Computed values

When Al₃BP₄ (space group P-43m) is calculated with WC (remark: doubtful: it includes the strain energy of another functional's geometry), the mixing energy relative to BP and AlP in the F-43m structure is 159.3 meV/atom.
When AlBP₂ (space group P-4m2) is calculated with r²SCAN (remark: doubtful: it includes the strain energy of another functional's geometry), the mixing energy relative to BP and AlP in the F-43m structure is 278.2 meV/atom.